{"compound": "CF3/α-cristobalite SiO2(101), single-silanol density 4.9 nm⁻²", "system": "intact molecule, surface coverage 0.61 nm^-2", "method": "r2SCAN+rVV10", "remark": "at best metastable, as a reacted form is lower in r2SCAN+rVV10", "deformation energy of the surface [eV]": 0.01, "adsorbate contribution to the deformation energy [eV]": 0.00, "E_int between the deformed adsorbate and surface [eV]": -0.29, "non-local dispersion part of the adsorption energy [eV]": -0.16, "ΔZPE of adsorption [eV]": 0.01, "largest harmonic wavenumber of the adsorbed species [cm⁻¹]": 1230}
{"compound": "NF3 adsorbed on Si(100)-(2×1), with one OH and one H on each dimer, and every OH on the same side of the row", "system": "coverage 0.85 per nm², intact", "method": "r2SCAN+rVV10", "remark": "at best metastable, as a reacted form is lower in r2SCAN+rVV10", "deformation energy of the surface [eV]": 0.02, "adsorbate contribution to the deformation energy [eV]": 0.00, "E_int between the deformed adsorbate and surface [eV]": -0.25, "non-local dispersion part of the adsorption energy [eV]": -0.15, "ΔZPE of adsorption [eV]": 0.02, "largest harmonic wavenumber of the adsorbed species [cm⁻¹]": 1032}